{"formula": "dichromium boride", "sg": "I4/mcm", "xc": "GGA-PBEsol", "heat of formation [eV/atom]": -0.42}